[DFT-LDA] (Er + Ta)-doped rutile TiO₂ (16-f.u. cell, Ti sites substituted with 1 Er and 1 Ta), Cm symmetry, lowest in energy of the configurations tested, zero-stress cell, axes as in ideal rutile (a ≤ b), single domain at constant strain and 0 K (remark: the same calculation in r2SCAN+rVV10 missed its lab check; the rutile cell can't hold a distortion that may lower it; a very soft mode makes the permittivity uncertain along one axis; functionals disagree on how polar it is; the cell is polar, so this may be a frozen ferroelectric's response; undoped rutile TiO2 comes out much too soft): lowest principal static permittivity = 223, middle principal static permittivity = 510, highest principal static permittivity = 1310
[DFT (PBEsol)] superlattice built from repeated rutile TiO₂/SnO₂ (101) bilayers, 1 and 3 cation planes in turn, stress-free, space group Pc, the ideal rutile cell's axes, single domain at 0 K and fixed strain (remark: the same calculation in r2SCAN+rVV10 missed its lab check; undoped rutile TiO2 comes out much too soft): lowest principal static permittivity = 15.1, middle principal static permittivity = 22.3, highest principal static permittivity = 29.2
[r²SCAN+rVV10 with PBEsol's Born charges and ε∞] anatase TiO₂/HfO₂ (001) superlattice, 5 and 1 cation planes in turn, stress-free, space group C2, the ideal anatase cell's axes a ≤ b, single domain at 0 K and fixed strain (remark: this method missed its lab check; functionals disagree on whether it's polar): lowest principal static permittivity = 22.0, middle principal static permittivity = 164, highest principal static permittivity = 184